First-principles data

We ran r2SCAN + spin-orbit coupling on Fe7Ge4 in Cmcm, no. 63 and found that its net spin magnetization is 1.03 T.

We ran r2SCAN + spin-orbit coupling on tetragonal Mn2Sb in P4/nmm and found that its net spin magnetization is 0.18 T. In the lab, Mn2Sb (P4/nmm) shows a saturation magnetisation of 0.29 T (tetragonal Fe2As type, 298 K).

We ran r2SCAN + spin-orbit coupling on CuCr2Te4 in Fd-3m, no. 227 and found that its net spin magnetization is 0.37 T. In experiments on CuCr2Te4 (Fd-3m), the saturation moment per atom is 0.704 μB (normal spinel).

When Mo3Mn3N in Fd-3m, no. 227 is calculated with r2SCAN + spin-orbit coupling, the net spin magnetization is 0.32 T.

We ran r2SCAN + spin-orbit coupling on CaCoF6 in R-3 and found that its net spin magnetization is 0.11 T.

We ran r2SCAN + spin-orbit coupling on Ti4NbMn5 in P4/mmm, no. 123 and found that its net spin magnetization is 0.32 T.

When Ti2Fe3Si in P63/mmc, no. 194 is calculated with r2SCAN + spin-orbit coupling, the net spin magnetization is 0.61 T.

We ran r2SCAN + spin-orbit coupling on Ti2Co6C in Fm-3m, no. 225 and found that its net spin magnetization is 0.25 T.

When Sr2Eu(PO4)2 in R-3m is calculated with r2SCAN + spin-orbit coupling, the net spin magnetization is 0.49 T.

We ran r2SCAN + spin-orbit coupling on YFe2GeSi in I4mm, no. 107 and found that its net spin magnetization is 0.75 T.

We ran r2SCAN + spin-orbit coupling on V6AlP in Pm-3, no. 200 and found that its net spin magnetization is 0.14 T.

We ran r2SCAN + spin-orbit coupling on VFe2Rh3 in Cmmm, no. 65 and found that its net spin magnetization is 0.96 T.